First-principles data

When orthorhombic Ga4PAsSb2 (space group Pmm2, orthorhombic) (uniaxial [010] strain of -1.5%) is calculated with B3PW91, the calculated lowest direct band-gap energy E_dir is 0.988 eV. When cubic Zr3Cd (space group Pm-3m, cubic) is calculated with SCAN+rVV10, the N(E) within ~0.2 eV of EF is 0.843 states/eV per atom and the mean Fermi speed is 3.002 10⁵ m/s.